DFT-PBEsol run on LiSeO2F (P2_1/m) finished: volume = 13.5 Å³/atom
DFT-PBEsol run on intermetallic Cu8Ga (I4/mmm) finished: calculated band gap = 0.00 eV
rev-vdW-DF2 run on Mo2ZrS4Te2 (P-3m1) finished: density of states within about 0.2 eV of the Fermi level = 0.250 states/eV per atom
DFT-r2SCAN run on W2AlInO8 (Cm) finished: calculated smallest direct gap = 1.333 eV